First-principles data

Crystal  Space group  Theory  Elastic constant C44 [GPa]  Poisson's ratio (Hill average)  Longitudinal speed of sound in a polycrystal [km/s]  Transverse speed of sound in a polycrystal [km/s]  Elastic Debye temperature [K]
Cd3HgSTe3  R3m, rhombohedral  Stillinger-Weber (force field)  19.20  0.302  3.450  1.839  193.8